C9H13NO2S [#4] by r2SCAN with spin–orbit coupling → spin splitting of the valence band 0.00 meV, conduction-band spin splitting 0.00 meV